Computed values

Within DFT-LDA, Ga4AlP2As3 (R3m) is found to have a volume per atom of 21.2 Å^3/atom.
Within GGA-PBEsol, the (0001) surface of C40 TaSi2 (P6422) (6.6 Å film) is found to have a specific surface energy of 2.59 J m⁻².